First-principles data

RuAl (Pm-3m), Sc on Al's site at the top of the slip by [001] on (110) by r2SCAN meta-GGA (remark: this method probably overstates the magnetism) → magnetic moment of Sc (on the site nearest the fault plane) 0.02 μB, magnetic moment of Sc (far from the fault) 0.00 μB